Formula & Space group & Case & Functional & Remark & Summed spin population Σρ(Cd) [electrons] & Summed spin population Σρ(Si) [electrons] \\
\hline
diamond cubic silicon & Fd-3m & interstitial cadmium atom, spin-1/2 center with charge +1 and near-Td symmetry & DD-PBE0 on HSE06 geometries & this charge is never the stable one; probably depends on the cell's size & 0.13 & 0.87 \\